2H-PbI2 [P-3m1]
functional: r2SCAN+rVV10
calculated density: 6.03 g/cm3
formation energy ΔE$_{cp}$ relative to the most competing phases: -732 meV atom⁻¹
E$_{coh}$: 2.74 eV atom⁻¹
lab value: density 6.16 g/cm³ (specific gravity), cohesive energy 140.5 kcal/mol (298 K)